First-principles data

formula & symmetry & system & theory & remark & hole effective mass m_h* harmonically averaged over directions [m_0] \\
\hline
SSe₅Sn₂Ti & P3m1, no. 156 & fixed HfSn₂SSe₅ cell & rev-vdW-DF2 & doubtful: the gap is so narrow that the bands may be inverted & 0.739 \\
Al4PAs3 & Amm2 & - & PBEsol+D3(BJ) & - & 0.255 \\
AgAlSTe & C2, no. 5 & C2 ordering & DFT-PBEsol & doubtful & 0.570 \\
ordered Cd₀.₂₅Mg₀.₇₅O & R3̄m, no. 166 & - & DFT-PBEsol & doubtful & 0.943 \\
C₂₄H₂₈N₂O₄ & C2/c, no. 15 & P = 2 GPa & r2SCAN+D3(BJ) & - & 2.493 \\
ordered Mg₀.₂₅Cd₀.₇₅Se & R3m, no. 160 & - & vdW-DF-C09 & - & 0.244 \\
monoclinic Ag₂CO₃ & - & uniaxial [100] strain of +0.75% & BEEF-vdW & doubtful & 1.270 \\
CdPbSeTe & P4̄m2, no. 115 & - & DFT (r2SCAN) & - & 0.594 \\
Ag₃KS₂Se₂Zr & Cmm2, no. 35 & (001) in-plane biaxial strain of +3% & GLLB-SC & - & 0.973 \\
C₄H₈N₁₀O₈ & P1̄, no. 2 & (010) in-plane biaxial strain of -1.6% & HSE06+D3(BJ) & doubtful & 5.232 \\
Cd₂La₃O₈Y & Amm2, no. 38 & - & TASK & doubtful & 0.780 \\
vacancy-ordered double perovskite Br₆Cs₂Te & Fm3̄m, no. 225 & uniaxial [001] strain of +0.75% & hybrid DFT (HSE06) & doubtful & 1.812 \\
O₄WZn & I4₁/a, no. 88 & - & DFT-PBEsol & - & 2.643 \\
ordered CdBe₂Se₁.₅S₁.₅ & P1, no. 1 & - & DFT-PBEsol & - & 0.426 \\
C₇H₇BrN₂S & P1̄, no. 2 & P = 2 GPa & r2SCAN+D3(BJ) & doubtful & 2.250 \\
O₂TeY₂ & I4/mmm, no. 139 & (110) in-plane biaxial strain of -1% & EV93 & - & 0.434 \\
AuF₆Rb & R3̄, no. 148 & - & vdW-DF-C09 & - & 4.499 \\
C18H10Cl2O2S2 & P-1 & - & rVV10 & - & 5.575 \\
Pb3STe2 & Immm & -1.5% biaxial strain in the (010) plane & hybrid DFT (HSE06) & doubtful & 0.124 \\
CaGe₈Mg₃O₂₀ & Pm, no. 6 & - & DFT (r2SCAN) & doubtful & 2.632 \\
C₁₀H₁₂N₂ & P2₁/c, no. 14 & P = 1 GPa & rVV10 & - & 1.781 \\
Cl₅LiSn₂ & P1, no. 1 & (001) in-plane biaxial strain of +1% & DFT-PBEsol & doubtful & 1.083 \\
HfSSe₅Sn₂ & P3m1, no. 156 & uniaxial [11̄00] strain of +1.5% & rev-vdW-DF2 & doubtful: two programs disagree under rev-vdW-DF2 & 0.752 \\
O₃W & P4̄2₁m, no. 113 & (110) in-plane biaxial strain of +1.5% & LAK & doubtful & 1.673 \\
FNSr₂ & Fd3̄m, no. 227 & - & hybrid DFT (HSE06) & doubtful & 5.043 \\
ordered Rb₀.₅K₀.₅P₃ & P4/nbm, no. 125 & - & DFT (r2SCAN) & doubtful & 0.593 \\
Cu₂S₂Sr & I4/mmm, no. 139 & - & WC & - & 1.292 \\
As2O3 & P21/m & - & r2SCAN+D3(BJ) & - & 2.509 \\
CsKIn2F6 & R3 & +2.4% biaxial strain in the (10-10) plane, other dimensions held & DFT (r2SCAN) & doubtful & 1.834 \\
C5H4Br2OS2 & C2/c & at 4 GPa & optB88-vdW & - & 0.756 \\
Ag₂AlCl₆Na & R3, no. 146 & - & DFT (LDA) & - & 2.712 \\
O₂S & Aea2, no. 41 & P = 6 GPa & rev-vdW-DF2 & - & 1.430 \\